Computed values

Within harmonic transition-state theory on optB88-vdW//rev-vdW-DF2, the reaction MoCp2* + H* → Mo(Cp)* + CpH* on Mo(111) (remark: the same calculation in rev-vdW-DF2 missed its lab check on barriers; the saddle is only one stage's, and another may be higher; DFT didn't follow the whole path) is found to have a log₁₀(k_1/s⁻¹), forward step, per site with θ = 1 for each adsorbed reactant, T = 200 °C of -2.4, a log₁₀(k_1/s⁻¹), forward step, per site with θ = 1 for each adsorbed reactant, T = 300 °C of 0.3, a log₁₀(k_1/s⁻¹), forward step, per site with θ = 1 for each adsorbed reactant, T = 400 °C of 2.1 and a lg(k_rev/s⁻¹) at 300 °C, site-normalised, unit coverages of 0.8.

the elementary step C2H4_ads → 2 CH2_ads at the Si-terminated tetragonal WSi2(112) surface was studied in harmonic transition-state theory on RPBE//rev-vdW-DF2, where its log10 of the rate constant of the forward reaction in s⁻¹ at 200 °C equals -4.7, its log10 of the rate constant of the forward reaction in s⁻¹ at 300 °C equals -1.5, its log10 of the rate constant of the forward reaction in s⁻¹ at 400 °C equals 0.8 and its log10 of the reaction probability per gas-surface collision at 300 °C equals -12.3.

Within harmonic transition-state theory on rev-vdW-DF2, the reaction Al(acac)(CH3)* → Al(CH3)* + acac* on Al/Rh-terminated RhAl(110) (acac: acetylacetonate) (remark: this method missed its lab check on barriers) is found to have a log10 of the rate constant of the forward reaction in s⁻¹ at 200 °C of 0.0, a log10 of the rate constant of the forward reaction in s⁻¹ at 300 °C of 2.8, a log10 of the rate constant of the forward reaction in s⁻¹ at 400 °C of 4.8 and a lg(k_rev/s⁻¹) at 300 °C, site-normalised, unit coverages of 8.7.

Within harmonic transition-state theory on rev-vdW-DF2, the reaction HCl* → Cl* + H* on Mo/N-terminated β-Mo2N(001) (remark: this method missed its lab check on barriers) is found to have a log10 of the rate constant of the forward reaction in s⁻¹ at 200 °C of 11.6, a log10 of the rate constant of the forward reaction in s⁻¹ at 300 °C of 11.6, a log10 of the rate constant of the forward reaction in s⁻¹ at 400 °C of 11.6, a lg(k_rev/s⁻¹) at 300 °C, site-normalised, unit coverages of -5.2 and a log10 of the reaction probability per gas-surface collision at 300 °C of 0.0.